Simulation summary

Within r²SCAN molecular dynamics, the recoil ejection of SiCl from the surface of β-Si3N4(0001) with 6.0 Cl per nm² and 6.0 NH per nm² (kick along the outward normal to the group SiCl as a whole, which has 3 Si-N bonds to the surface and whose Si lies 1.80 Å below the highest atom, 1.50 nm² cell at 0 K) (remark: not checked against measurements) is found to have an estimated outward kinetic energy of the ejected Si atom after a recoil of 33.22 eV of 1.00 eV and an outward translational energy of desorbed SiCl (estimated, 43.69 eV recoil) of 26.16 eV.